Simulation summary

When Ag2YCaGe2 (P-3m1) is calculated with HSEsol, the lowest q = 0 optical phonon frequency ν_opt (minus sign if imaginary) is -39.14 cm⁻¹.
When InIr7 (Fm-3m) is calculated with GGA-PBEsol, the lowest q = 0 optical phonon frequency ν_opt (minus sign if imaginary) is 83.45 cm⁻¹, the electron-phonon coupling constant λ is 0.369 and the electronic mean free path ℓ at room temperature is 7.931 nm.